According to PET-OMat-S (machine-learned potential), Ni3Pt5GeSi3 (Pm) (remark: doubtful: the cell and its end members may not have kept one structure) has a ΔE_mix vs. Pm Ni8GeSi3 and Pm Pt8GeSi3 of 26.98 meV atom⁻¹. According to DFT-LDA, Ni2Pt6GeSi3 (Pm) (remark: doubtful: the cell and its end members may not have kept one structure) has a ΔE_mix vs. Pm Ni8GeSi3 and Pm Pt8GeSi3 of 48.01 meV atom⁻¹.